## P4₃2₁2 SiO₂(101)/Pnma CaSnO₃(001) interface
r2SCAN+rVV10 results
W_sep: 1.81 J/m2
interfacial dipole shift: 1.20 eV

## PtIr₇Rh₂ (No. 2)
r²SCAN results
Rh quadrupolar asymmetry parameter ηQ: 0.51
electric field gradient Vzz at Pt: -1.51 ×10²¹ V/m²
Pt quadrupolar asymmetry parameter ηQ: 0.95

## Os₂CaP₂ (No. 139)
r²SCAN results
Os quadrupolar coupling magnitude: 254 MHz
Os NQR frequency ν_NQR (highest line): 127 MHz

## Pd₉CoFe₂ (No. 123)
r2SCAN with spin–orbit coupling results
m_orb(Fe) for M ∥ c: 0.066 μB
Fe orbital moment for magnetization along the a axis: 0.064 μB
Co orbital moment for magnetization along the a axis: 0.095 μB

## NbCoRhZn (F-43m)
r2SCAN with spin–orbit coupling results
Rh orbital moment for magnetization along the a axis: 0.008 μB
m_orb(Rh) for M ∥ c: 0.008 μB

## Ga₃Co₄Ge (No. 123)
r2SCAN with spin–orbit coupling results
magnetocrystalline anisotropy constant: 0.0060 MJ/m³
magnetocrystalline anisotropy (MCA): 0.0009 meV per magnetic atom

## ZnAuPd₁₄ (No. 38)
r²SCAN results
electric field gradient Vzz at Au: 8.42 ×10²¹ V/m²
Au quadrupolar asymmetry parameter ηQ: 0.25
Au quadrupolar coupling magnitude: 111 MHz
Au NQR frequency ν_NQR (highest line): 56.3 MHz

## ScNb₃P₆O₂₄ (No. 146), at a temperature of 300 K
r²SCAN results
4ph percentage of the scattering rate of heat-carrying modes: 9
100 × κC/(κP + κC): 34